Simulation summary

compound	space group	case	theory	remark	result
orthorhombic Ti6Ir5	Cmmm	-	PET-OMat-S (machine-learned potential)	without LO-TO splitting	highest Γ-point phonon frequency 316 cm-1
Pd5Al6	C2/m	(110) surface, 11.0 Å film	r2SCAN+rVV10	-	D(E) averaged from about 0.2 eV below to about 0.2 eV above EF 0.424 states/eV per atom
tetragonal diplatinum silicide	-	platinum-site zinc (ZnPt), 1/16 substitution	PET-OMat-S (machine-learned potential)	-	substitution energy 1.37 eV
triclinic Ba2Sr2Ca3(001) surface	P-1	film 17.4 angstroms in thickness	r2SCAN meta-GGA	-	electron work function 2.67 eV
LiNbO3-type zinc metatitanate	R3c	zinc-site manganese (MnZn), Mn doping level: 12.5%	DFT (PBEsol)	-	net spin magnetisation per cell 5.001 Bohr magnetons; max. atomic spin moment ms 4.231 Bohr magnetons
monoclinic Ta2NbWSi8	P2/m	neutral niobium on the tantalum site (NbTa) (site 1 of 2), 24-atom cell, chemical potentials of the pure elements	DFT (PBEsol)	-	ΔEf -0.17 eV
CsCl-type LaIn	Pm-3m	neutral lanthanum on the indium site (LaIn), calculated in a cell of 32 atoms	r2SCAN meta-GGA	-	D(E) averaged from about 0.4 eV below to about 0.4 eV above EF 0.727 states/eV per atom
trigonal Ir2InO6(11-20) surface	P-31m	film 5.1 angstroms in thickness	HISS	-	net magnetic moment μ 0.33 Bohr magnetons per atom
cubic TiFeCoGa	F-43m	-	vdW-DF	-	D(E) averaged from about 0.4 eV below to about 0.4 eV above EF 0.368 states/eV per atom
orthorhombic CdHg2Te3(110) surface	F222	film 4.5 angstroms in thickness	r2SCAN meta-GGA	-	electron work function 4.61 eV
BaCaPb	P4/nmm	-	DFT-LDA	-	atomic volume 36.8 Å^3/atom
trigonal RbSnInCl6(11-20) surface	P312	film 10.6 angstroms in thickness	MS1	-	electron affinity (EA) 3.35 eV
Sc5Bi4Se	-	thin (001)-oriented layer, thickness ≈ 15 Å, indices referred to the ordered cell	HSE06 hybrid DFT	-	calculated Eg 0.00 eV
Ti3Rh2Pt2	C2/m	Fe substituting for Pt, 1 in 8	HSE06 hybrid DFT	-	D(E) averaged from about 0.4 eV below to about 0.4 eV above EF 0.410 states/eV per atom
SnGe2Si5	Pmm2	C substituting for Ge (site 2 of 2), 1 in 8	r2SCAN+rVV10	-	substitution energy 1.73 eV
tetragonal Hf2RhAu3	P4mm	-	r2SCAN meta-GGA	-	unit-cell edge length a 3.505 Å; unit cell dimension c 8.676 Å; theoretical density 16.37 g/cc; mean nearest-neighbour (NN) spacing 2.821 Å; shortest interatomic distance 2.798 Å
Rh2Pd13	P-1	-	DFT (PBEsol)	-	net magnetic moment μ 0.05 Bohr magnetons per atom
cubic Ce3AlC	Pm-3m	aluminum-site tin (SnAl), 1/8 substitution	SevenNet-l3i5 (machine-learned potential)	-	substitution energy -1.16 eV
tetragonal CoNi2Cu	P4/mmm	neutral cobalt on the copper site (CoCu), calculated in a cell of 32 atoms	r2SCAN meta-GGA	-	average outward displacement of the defect's nearest neighbors -0.011 Å; maximum host-atom displacement Δr_max 0.026 Å
tetragonal Hf5Te4(101) surface	I4/m	film 14.1 angstroms in thickness	HSE06 hybrid DFT	-	calculated Eg 0.00 eV
rhombohedral Na2CaMgBr6	R3	-	HSE06 hybrid DFT	-	calculated Eg 5.41 eV
TiMo3S6Se2	Pm	neutral Ti-on-Mo antisite (site 3 of 3), 24-atom cell, from the pure elements	TM	doubtful: it includes the strain energy of another functional's geometry	ΔEf -0.31 eV
hexagonal ordered In0.5Ga0.5Se	P-6m2	gallium-site tin (SnGa) (next to 1 In and 3 Se), 1/12 substitution	HISS	-	calculated E_LUMO − E_HOMO 0.124 eV; max. atomic spin moment ms 0.165 Bohr magnetons
Rh4CoNi5	C2/m	-	r2SCAN meta-GGA	-	atomic volume 12.1 Å^3/atom
HfMn6Sn6	P6/mmm	(10-11) surface, 8.2 Å film	DFT (PBEsol)	-	mean nearest-neighbour (NN) spacing 2.635 Å; slab thickness d between the centres of the outermost atoms 7.027 Å; shortest interatomic distance 2.525 Å
V7Sn	I4/mmm	(100) surface, 6.4 Å film	r2SCAN+SOC	-	calculated Eg 0.00 eV
rhombohedral La2CoRhO6(11-20) surface	R-3	film 5.6 angstroms in thickness	DFT (PBEsol)	-	surface energy σ 1.02 J/m^2
Au2Bi3	P63/mmc	Ag substituting for Au, 1 in 12	SG4	-	D(E) averaged from about 0.4 eV below to about 0.4 eV above EF 0.391 states/eV per atom
SnTiNb2S8	-	sheet	HSE06 hybrid DFT	-	D(E) averaged from about 0.4 eV below to about 0.4 eV above EF 0.281 states/eV per atom
orthorhombic Ni4Cu3Al7	Amm2	copper-site cadmium (CdCu) (site 2 of 3), Cd doping level: 16.7%	DFT (PBEsol)	-	D(E) averaged from about 0.4 eV below to about 0.4 eV above EF 0.287 states/eV per atom
CuPtF6	P-1	Cr substituting for Pt, 1 in 6	r2SCAN+rVV10	-	substitution energy -5.95 eV
orthorhombic Sc2Ni5Cu5	Pmmm	scandium-site hafnium (HfSc) (next to 10 Cu and 8 Ni), 1/4 substitution	DFT-LDA	-	D(E) averaged from about 0.4 eV below to about 0.4 eV above EF 0.721 states/eV per atom